First-principles data

## LaFe4Al8 (I4/mmm), -1.5% biaxial strain in the (001) plane
DFT (PBEsol) results
mean density of states in a window of roughly ±0.4 eV centred on E_F: 0.631 states/eV per atom
near-E_F spin polarization: -29.97 %
largest on-site spin moment: 1.420 μ_B
spin-orbit-induced magnetic anisotropy energy (positive for an easy axis): -0.091 meV/atom
E_MCA/V (easy axis positive): -1.011 MJ/m³
orbital moment of the most magnetic element: 0.048 μ_B

## WMoIrCu (Pmm2, orthorhombic)
SCAN results
remark: doubtful: it includes the strain energy of another functional's geometry
ΔE_f: -0.05 eV/atom

## HfSn₂S₄Se₂ (Cm, monoclinic)
PET-MAD-S 1.6+D3(BJ) (machine-learned potential) results
polycrystalline shear modulus in the Voigt-Reuss-Hill approximation: 20.10 GPa
modulus of elasticity (Hill average): 50.41 GPa
Hill-averaged Poisson ratio: 0.254

## TaSiC₂ (Pmm2, orthorhombic)
DFT-LDA results
mean density of states in a window of roughly ±0.2 eV centred on E_F: 0.343 states/eV per atom
average Fermi velocity: 4.353 10⁵ m/s